{"formula": "ZrCuSiP", "sg": "#129", "case": "neutral phosphorus antisite on the silicon site, 32-atom cell", "xc": "DFT-PBEsol", "remark": "doubtful", "N(E) within ~0.4 eV of EF [states/eV per atom]": 0.224}
{"formula": "HfIrSn", "sg": "F-43m", "case": "(110) surface, 8.9 Å film", "xc": "DFT-HSE06", "E_vac − EF [eV]": 3.98}
{"formula": "La₂P₂SeS", "sg": "#62", "xc": "PET-OMAD-S+D3(BJ) (machine-learned potential)", "Voigt–Reuss–Hill shear modulus [GPa]": 25.67, "polycrystalline Young's modulus (Hill) [GPa]": 66.80, "max. Γ phonon freq. (computed cell) [cm-1]": 399.7, "mixing energy relative to LaPS and LaPSe in the Pnma structure [meV per atom]": 16.42, "ν (Hill average)": 0.301, "polycrystalline longitudinal sound velocity [km s⁻¹]": 4.044}
{"formula": "ZrRhAu(110) surface", "sg": "#107", "case": "12.1 Å film", "xc": "r2SCAN+SOC", "N(E) within ~0.2 eV of EF [states/eV per atom]": 0.561}
{"formula": "Au₂CuSn₄(110) surface", "sg": "#12", "case": "7.7 Å film", "xc": "DFT-r2SCAN", "mean nearest-neighbour (NN) spacing [Å]": 2.680, "film thickness measured between the outermost atomic centers [Å]": 6.050, "minimum nearest-neighbour distance [Å]": 2.613}
{"formula": "Ta", "sg": "#229", "case": "substitutional yttrium atom, 1 in 32", "xc": "DFT-HSE06", "N(E) within ~0.4 eV of EF [states/eV per atom]": 1.075}
{"formula": "IrRhCo2", "sg": "I-4m2", "xc": "DFT-r2SCAN", "N(E) within ~0.4 eV of EF [states/eV per atom]": 1.113, "spin polarization near EF [%]": -14.72, "largest atomic spin magnetic moment [Bohr magnetons]": 1.980}
{"formula": "MgSc₄C₂S", "sg": "#187", "case": "neutral scandium vacancy (6-fold site), 32-atom cell, from the pure elements", "xc": "DFT-r2SCAN", "energy of formation [eV]": 5.23}
{"formula": "HfZr₂TiO₈", "sg": "#111", "case": "neutral interstitial lithium atom, 24-atom cell", "xc": "DFT-r2SCAN", "total spin magnetic moment of the cell [Bohr magnetons]": 1, "largest atomic spin magnetic moment [Bohr magnetons]": 0.450}
{"formula": "K2NiF4-type Sr₂RuO₄(100) surface", "case": "5.7 Å film", "xc": "DFT-r2SCAN", "surface energy σ [J/m^2]": 1.32}
{"formula": "NiTeO₄(110) surface", "sg": "#74", "case": "8.5 Å film", "xc": "DFT-HSE06", "remark": "not the ground state", "largest atomic spin magnetic moment [Bohr magnetons]": 1.022}
{"formula": "Mg₃RhAl₃Si₂", "sg": "#157", "case": "neutral magnesium antisite on the aluminum site, 54-atom cell", "xc": "DFT-PBEsol", "N(E) within ~0.4 eV of EF [states/eV per atom]": 0.330}
{"formula": "RuWO₅", "sg": "#38", "case": "sulfur incorporated on the oxygen sublattice (next to 2 Ru and 1 W), 1 in 20", "xc": "DFT-r2SCAN", "remark": "doubtful: the cells may differ in a second way, such as a distortion that only some of them made, so their differences needn't come from the stated change", "a-axis length [Å]": 3.692, "lattice parameter b [Å]": 4.122, "c [Å]": 12.34, "average bond length at the dopant site (3 nearest neighbors) [Å]": 2.295, "change in cell volume per atom [%]": 4.464}
{"formula": "MnCr2WO8", "sg": "Cmmm", "case": "(100) surface, 9.5 Å film", "xc": "DFT-r2SCAN", "remark": "not the ground state", "N(E) within ~0.2 eV of EF [states/eV per atom]": 0.256, "spin polarization near EF [%]": 100, "largest atomic spin magnetic moment [Bohr magnetons]": 3.847}
{"formula": "SrVP₂O₈", "sg": "#12", "xc": "DFT-HSE06", "theoretical E_gap (HOMO-LUMO) [eV]": 2.811, "largest atomic spin magnetic moment [Bohr magnetons]": 0.853}
{"formula": "ZrIn₂Ga", "sg": "#139", "xc": "DFT-PBEsol", "incompressibility [GPa]": 96}